At the GGA-PBEsol level, the (010) Ga<sub>2</sub>S<sub>2</sub>Se surface (Cc, #9) (6.6-Å-thick slab) shows a surface energy γ of 0.37 J/m2.